Calculated properties

1. amorphous In-Ga oxide (In:Ga = 2:1), In atom (bonded to 6 O; 3.48 Å from the defect) at an O vacancy (charge +2; the missing O was bonded to 2 In and 1 Ga; nearest metals In at 2.0 Å, In at 2.1 Å, Ga at 2.4 Å, In at 2.9 Å and Ga at 3.4 Å): HSE06 on r2SCAN geometries (remark: such values missed their lab check, which had only other elements; a learned potential made the glass; includes a lasting rearrangement of the glass) C_Q(¹¹⁵In) -173 MHz